First-principles data

crystal & space group & method & result \\
\hline
LiBaAgAs2 & I-4m2 & r2SCAN & interband ε2 (3 eV) 11; interband ε2 (5 eV) 6.8 \\
CoIrZnAl & F-43m & r2SCAN & interband ε2 (3 eV) 10; interband ε2 (5 eV) 6.4 \\
Ba3Pt3Ga8 & Immm & r2SCAN & interband ε2 (0.5 eV) 42; interband ε2 (0.75 eV) 29; interband ε2 (1 eV) 26; interband ε2 (1.25 eV) 22; interband ε2 (1.5 eV) 20; interband ε2 (2 eV) 25 \\
Y5MgCu4 & P4/mmm & r2SCAN & interband ε2 (3 eV) 6.2; interband ε2 (5 eV) 7.1 \\
Ge2SbSe3 & P21/m & r²SCAN+rVV10 & interband ε2 (0.5 eV) 7.7; interband ε2 (0.75 eV) 8.3; interband ε2 (1 eV) 9.8; interband ε2 (1.25 eV) 5.9; interband ε2 (1.5 eV) 8.4; interband ε2 (2 eV) 9.3 \\
Sr2Al7Ge & P4mm & r2SCAN & interband ε2 (3 eV) 22; interband ε2 (5 eV) 4.3 \\
Ba2AgGa3 & Fmmm & r2SCAN & interband ε2 (0.5 eV) 30; interband ε2 (0.75 eV) 31; interband ε2 (1 eV) 32; interband ε2 (1.25 eV) 26; interband ε2 (1.5 eV) 17; interband ε2 (2 eV) 8.2 \\
TiTaMnCo & F-43m & r2SCAN & interband ε2 (0.5 eV) 18; interband ε2 (0.75 eV) 20; interband ε2 (1 eV) 27; interband ε2 (1.25 eV) 26; interband ε2 (1.5 eV) 24; interband ε2 (2 eV) 28 \\
rock-salt yttrium monoselenide & - & r2SCAN & interband ε2 (3 eV) 1.1; interband ε2 (5 eV) 5.6 \\
YHfNi & P4/nmm & r2SCAN & interband ε2 (0.5 eV) 36; interband ε2 (0.75 eV) 17; interband ε2 (1 eV) 16; interband ε2 (1.25 eV) 20; interband ε2 (1.5 eV) 21; interband ε2 (2 eV) 18 \\
In4AsSe3 & I4/mmm & r²SCAN+rVV10 & interband ε2 (3 eV) 18; interband ε2 (5 eV) 8.3 \\
Hf3NiAl3Ge2 & P-62m & r2SCAN & interband ε2 (3 eV) 18; interband ε2 (5 eV) 12 \\
Zr6RhSe2 & P-62m & r2SCAN & interband ε2 (0.5 eV) 61; interband ε2 (0.75 eV) 58; interband ε2 (1 eV) 44; interband ε2 (1.25 eV) 34; interband ε2 (1.5 eV) 37; interband ε2 (2 eV) 26 \\
MgCo2NiC & P4/mmm & r2SCAN & interband ε2 (0.5 eV) 27; interband ε2 (0.75 eV) 31; interband ε2 (1 eV) 28; interband ε2 (1.25 eV) 33; interband ε2 (1.5 eV) 36; interband ε2 (2 eV) 19 \\
Sr3Zn2In2Ge4 & P-3m1 & r2SCAN & interband ε2 (0.5 eV) 4.0; interband ε2 (0.75 eV) 1.6; interband ε2 (1 eV) 1.7; interband ε2 (1.25 eV) 9.4; interband ε2 (1.5 eV) 19; interband ε2 (2 eV) 25 \\
Eu2ZnP2 & Cmc21 & r2SCAN & interband ε2 (0.5 eV) 11; interband ε2 (0.75 eV) 14; interband ε2 (1 eV) 9.4; interband ε2 (1.25 eV) 5.4; interband ε2 (1.5 eV) 5.6; interband ε2 (2 eV) 3.8 \\
Ti2RuGe2 & P4/mbm & r2SCAN & interband ε2 (3 eV) 15; interband ε2 (5 eV) 8.9 \\
Ca6O5F & C2/m & r2SCAN & interband ε2 (0.5 eV) 1.1; interband ε2 (0.75 eV) 0.45; interband ε2 (1 eV) 0.30; interband ε2 (1.25 eV) 0.20; interband ε2 (1.5 eV) 0.12; interband ε2 (2 eV) 0.15 \\
SrRuSn3 & I4mm & r2SCAN & interband ε2 (3 eV) 11; interband ε2 (5 eV) 8.5 \\
La2RuAuC & P4/mmm & r2SCAN & interband ε2 (0.5 eV) 7.9; interband ε2 (0.75 eV) 12; interband ε2 (1 eV) 20; interband ε2 (1.25 eV) 28; interband ε2 (1.5 eV) 28; interband ε2 (2 eV) 17 \\
MgRu2Ga2 & P4/mbm & r2SCAN & interband ε2 (0.5 eV) 15; interband ε2 (0.75 eV) 27; interband ε2 (1 eV) 34; interband ε2 (1.25 eV) 29; interband ε2 (1.5 eV) 29; interband ε2 (2 eV) 25 \\
RhIrP & F-43m & r2SCAN & interband ε2 (3 eV) 13; interband ε2 (5 eV) 7.2 \\
Li2Au & Pnma & r2SCAN & interband ε2 (3 eV) 5.5; interband ε2 (5 eV) 3.9 \\
Au6AlBi & P4/mmm & r2SCAN & interband ε2 (0.5 eV) 96; interband ε2 (0.75 eV) 81; interband ε2 (1 eV) 65; interband ε2 (1.25 eV) 41; interband ε2 (1.5 eV) 33; interband ε2 (2 eV) 17 \\